DFT results

TiTaO4 (C2/m, monoclinic)
functional: r²SCAN+U
largest atom-resolved magnetic moment: 0.68 Bohr magnetons
net magnetization: 0.00 T
magnetic energy difference ΔE = E_other − EFM (lowest-energy other order): -7 meV per magnetic atom